Calculated properties

crystal & symmetry & system & theory & result \\
\hline
LiCoMnO4 & Imma & element: Li & r2SCAN+U & binding energy averaged over all Li atoms in the crystal 5.10 eV per atom; average voltage for complete lithium deintercalation 5.10 V; volume expansion on Li insertion, relative to the empty host 2.5 %; E$_{hull}$ of the fully Li-depleted phase (that phase excluded from the hull) 152 meV atom⁻¹; voltage averaged over the extraction of all lithium 5.10 V \\
F$_{12}$Li$_5$Mn$_3$ & #2 & element: Li & r2SCAN+U & binding energy averaged over all Li atoms in the crystal 4.86 eV per atom; average voltage for complete lithium deintercalation 4.86 V; volume expansion on Li insertion, relative to the empty host 12.8 %; E$_{hull}$ of the fully Li-depleted phase (that phase excluded from the hull) 18 meV atom⁻¹; theoretical specific energy as a cathode material for lithium batteries 1522 Wh/kg \\